First-principles data

crystal; space group; functional; remark; ratio of bulk modulus to shear modulus; compressional wave velocity [km s⁻¹]; transverse elastic wave velocity vt [km s⁻¹]; Debye velocity [km s⁻¹]; ΘD [K]; glass limit of κ_lat [W/m-K]
Sc3Au4Al7; C2/m; r2SCAN meta-GGA; metallic, and in good metals electrons carry most of the heat; 2.10; 5.01; 2.71; 3.02; 345; 0.85